Simulation summary

DFT-r2SCAN gives the (100) thallium mononitrate-III surface (space group Pnma) (top layer 2 O, then N) a filled surface-state position with respect to the VB maximum of 0.22 eV and a mean tensile surface stress (τ11 + τ22)/2 of 0.3 N/m.
r2SCAN+rVV10 with HSE06 band edges predicts that Fe on Hf's site in HfS2 (space group R-3m) has a zero-phonon line for hole capture in charge state -2 of 1.49 eV, a reorganization energy for hole capture by the q = -2 defect of 0.18 eV, a vertical emission energy for radiative hole capture by the -2 state of 1.31 eV and a spectral width of the emission at T = 300 K (h⁺ capture, initial q = -2) of 0.23 eV.
DFT-HSE06 gives the Ti-vacancy pair (TiHf–VHf) in o-hafnium(IV) oxide (space group Pca2_1) (remark: Ti_Hf–v_Hf(-4) may not be converged; Ti_Hf–v_Hf can rearrange into a lower defect) a metastable ε(−3/−4) − Ev of 1.72 eV and a metastable Ec − ε(−3/−4) of 4.36 eV.
r2SCAN+rVV10 gives the (010) FeBa2SbS5 surface (space group Pnma) (top layer Ba, then S, from the bulk band edges) a CBM depth below vacuum of 2.2 eV.
DFT-HSE06 gives the (110) tetragonal strontium hafnium oxide surface (space group I4/mcm) (top layer O, then Hf2O2, from the bulk band edges) a valence band maximum below the vacuum level of 6.7 eV.
r2SCAN+U predicts that the (001) MnGe2F6 surface (space group C2/c) (top layer F, then GeF2) has an outward displacement of the outermost F atoms relative to the slab centre of -0.16 Å.
r2SCAN+rVV10 with HSE06 band edges gives Mg on Al's site in AgMg2AlSe4 (space group I-42m) (remark: further charges may be stable) a no. of unpaired e⁻ (charge 0) of 1 and a no. of unpaired e⁻ (charge -1) of 0.00.
DFT-HSE06 gives F on O's site in Sr6YAl(BO3)6 (space group R-3) (site 18f at 0.01 0.26 0.2) (remark: further charges may be stable) an ε(+1/−1) − Ev of 5.23 eV and an Ec − ε(+1/−1) of 1.59 eV.
DFT-r2SCAN predicts that the Ga-H pair (Ga_Al–H_i) in α-aluminum(III) oxide (space group R-3c) (remark: some electrons of Ga_Al–H_i(-2) may be the host's own) has an ε(−1/−2) − Ev of 7.05 eV.
DFT-r2SCAN gives the (010) IrGd2O6 surface (space group P2_12_12_1) (top layer Gd, then O) an E_surf of 1.2 J/m².
DFT-HSE06 gives the (110) surface of CoF2 (space group Fm-3m) (ending in CoF2 over CoF2, from the bulk band edges) a CBM depth below vacuum of 1.7 eV.
DFT-r2SCAN gives the (011) TiZr2N surface (space group Immm) (top layer a half-occupied layer of Ti, then Zr) an E_surf of 2.2 J/m².
DFT-r2SCAN gives the (001) Na6(PO4)2·H2O surface (space group C2/c) (top layer O, then Na) an E_surf of 0.5 J/m².
DFT-r2SCAN gives the (001) VTa3O8 surface (space group Cm) (top layer O, then O and TaO) an E_vac − EF of 2.2 eV.
DFT-r2SCAN predicts that the (10-11) NbSnSe2 surface (space group P6_3/mmc) (top layer a half-occupied layer of Sn, then Se) has an outward displacement of the outermost Sn atoms relative to the slab centre of -0.61 Å.
DFT-HSE06 predicts that a H interstitial (H_i) in ScY3O6 (space group Cmc2_1) has an ε(+1/−1) − Ev of 3.43 eV and an Ec − ε(+1/−1) of 1.97 eV.
DFT-HSE06 gives a random alloy of SrHf0.375Zr0.625O3 (space group I4/mcm) (remark: The cell didn't keep the structure that is given, since the atoms of one kind of site moved 0.36 Å together, so its values are those of a distorted form) a computed energy gap of 5.5 eV.
DFT-r2SCAN predicts that the (100) surface of ZrRhP (space group Pnma) (ending in Zr over Rh) has a mean tensile surface stress (τ11 + τ22)/2 of 0.0 N/m.
DFT-r2SCAN predicts that the (001) Ni2FeBa2N2 surface (space group Cmce) (top layer Fe, then Ba and, on the other side, top layer Ba, then N) has a mean surface energy γ of 0.87 J/m² and an average isotropic surface stress (positive = tensile) of 1.6 N/m.
r2SCAN with HSE06 band edges predicts that S vacancy in Cu2MgSiSe2S2 (space group Fmm2) has a photoluminescence linewidth at 300 K for recombination of a conduction-band electron with the defect in charge state +2 of 0.30 eV.
DFT-r2SCAN gives double perovskite YSr2SbO6 a V/N of 14 Å³/atom.
DD-RSH-CAM predicts that a H interstitial (H_i) in wolframite-type scandium orthoniobate (space group P2/c) (remark: further charges may be stable) has an ε(+1/0) − Ev of 4.91 eV and a donor ionization energy (+1/0) of 1.39 eV.
DFT-HSE06 predicts that the (001) tetragonal strontium magnesium molybdenum oxide surface (top layer Sr2O2, then MgMoO4, from the bulk band edges) has a valence band maximum below the vacuum level of 5.4 eV.
DFT-HSE06 predicts that Cr on Zn's site in Zn2TeS (space group Cm) (site 2a at 0 0 0) has an ε(+1/0) − Ev of 0.01 eV, a donor ionization energy (+1/0) of 2.09 eV, an acceptor ionization energy (0/−1) of 1.61 eV and an Ec − ε(0/−1) of 0.49 eV.